First-principles data

intermetallic Ta2MoZnGa (Pmc21) / r2SCAN (remark: doubtful: the cell and its end members may not have kept one structure) / Ta2MoGa2–Ta2MoZn2 mixing energy (P4/mbm endmembers as reference) -36.44 meV per atom